First-principles data

* SrSe2 [I4/mcm]: r2SCAN+rVV10 net spin moment 0.0 Bohr magnetons per atom
* Cs2HgSiTe4 [I-42m, #121]: DD-r2SCANH with spin-orbit coupling excess of the smallest direct bandgap over the fundamental bandgap at the DD-r2SCANH level 0.52 eV
* α-NiS [P63/mmc], temperature: 300: DFT (r2SCAN) (remark: without scattering by spins) κ_L along the highest-κ direction at 300 K (r2SCAN, BTE) 6.11 W/m-K, direction-averaged phonon thermal conductivity of the isotopically pure crystal at 300 K from the Boltzmann transport equation with r2SCAN 6.21 W/m-K, lattice thermal conductivity κ_a at 300 K from r2SCAN BTE calculations 6.11 W/m-K, b-axis κ_l at T = 300 K obtained by solving the BTE with the r²SCAN functional 6.11 W/m-K, r2SCAN BTE lattice thermal conductivity along c at 300 K 6.05 W/m-K
* Sc2HfN3 [P-3m1, #164]: DFT (r2SCAN) density 7.52 g/cm^3, energy relative to the most stable decomposition products 13 meV atom⁻¹, E_coh per atom 6.95 eV atom⁻¹, density of states at the Fermi level 0.17 per eV per atom